Computed values

amorphous SiO2 with 4.1 OH per nm², band of the C-C stretch of CH3 bonded to C (mixed with the C-C stretch of CH2 bonded to C and Si; one mode per cell) at the reacting site after the step O-H* + Si(nPr)Cl3 → O-Si(nPr)Cl2* + HCl, 1.5 nm² cell by DFT-PBEsol (remark: not checked against measurements; one small patch, and a learned potential made the glass; the product may have lower forms) → infrared intensity (per cell, field normal to the surface) 0.3 km/mol